Task: estimate the GFN1-xTB (tight binding) result for Al5PAs4 [No. 160] (+2% (0001) biaxial strain).
Answer: total energy per atom referenced to zero strain 6.961 meV per atom and ⟨σ∥⟩ (tension positive) 2.504 GPa